Simulation summary

According to CCSD(T)//ωB97X-D3(BJ), the gas-phase dissociative ionization e⁻ + MoO2Cl2(AsH3) → MoOCl2(AsH3)⁺ + O + 2 e⁻ (remark: not checked against measurements; some of this molecule's thresholds have a large triples correction) has a 0 K thermochemical threshold energy of 13.18 eV. According to CCSD(T)//ωB97X-D3(BJ), dissociative electron ionisation of an isolated WHCl$_5$ molecule giving neutral WCl$_5$, H⁺ and 2 outgoing electrons (remark: not checked against measurements) has a 0 K thermochemical threshold energy of 14.96 eV. At the ωB97M-V//ωB97X-D3(BJ) level, the gas-phase dissociative ionization e⁻ + ScCl2(OSiMe3) → ScCl(OSiMe3)⁺ (rearranged) + Cl + 2 e⁻ (remark: not checked against measurements) shows a 0 K thermochemical threshold energy of 11.33 eV. According to r2SCAN-D4//ωB97X-D3(BJ), the gas-phase dissociative ionization e⁻ + SeCl(OtBu) → SeCl⁺ + OtBu + 2 e⁻ (remark: not checked against measurements) has a 0 K thermochemical threshold energy of 11.52 eV. At the PBE0-D3(BJ)//ωB97X-D3(BJ) level, the gas-phase dissociative electron attachment e⁻ + Mg(SiMe3)Cl → MgCl⁻ + SiMe3 (remark: not checked against measurements) shows a 0 K thermochemical threshold energy of 0.81 eV. At the ωB97M-V//ωB97X-D3(BJ) level, the gas-phase dissociative ionization e⁻ + Ti(GeH3)(NMe2)3 → Ti(NMe2)3 + GeH3⁺ + 2 e⁻ (remark: not checked against measurements) shows a 0 K thermochemical threshold energy of 10.26 eV. At the PBE0-D3(BJ)//ωB97X-D3(BJ) level, the gas-phase dissociative electron attachment e⁻ + BMe2(NC4H8) → BMe2 + NC4H8⁻ (ligand: pyrrolidino) (remark: not checked against measurements) shows a 0 K thermochemical threshold energy of 4.69 eV. At the CCSD(T)//ωB97X-D3(BJ) level, the gas-phase dissociative ionization e⁻ + GeEt4 → GeEt3 + C2H5⁺ + 2 e⁻ (remark: not checked against measurements) shows a 0 K thermochemical threshold energy of 11.43 eV. According to CCSD(T)//ωB97X-D3(BJ), the gas-phase ion-pair formation e⁻ + BCl2(acac) → BCl(acac)⁺ + Cl⁻ + e⁻ (acac: acetylacetonato) (remark: not checked against measurements) has a 0 K thermochemical threshold energy of 6.00 eV. According to r2SCAN-D4//ωB97X-D3(BJ), electron-impact ion-pair formation from the gas-phase YCl$_3$–pyridine adduct, giving YCl$_3$⁻ and the pyridine radical cation with the electron scattered (py: pyridine) (remark: not checked against measurements) has a 0 K thermochemical threshold energy of 8.85 eV. At the ωB97M-V//ωB97X-D3(BJ) level, the gas-phase dissociative ionization e⁻ + Pd(NH2)(acac) → Pd(acac)⁺ + NH2 + 2 e⁻ (acac: acetylacetonato) (remark: not checked against measurements) shows a 0 K thermochemical threshold energy of 9.72 eV. At the CCSD(T)//ωB97X-D3(BJ) level, the gas-phase dissociative ionization e⁻ + HNsBu2 → CH3CH2CHNHCH(CH3)CH2CH3 + CH3⁺ + 2 e⁻ (parent molecule: di-sec-butylamine) shows a 0 K thermochemical threshold energy of 13.25 eV.